DFT results

crystal & symmetry & system & functional & computed bandgap [eV] \\
\hline
NbTaSiC3 & P3m1 & lattice fixed to that of TaCrSiC3 & PBEsol+SOC & 0.00 \\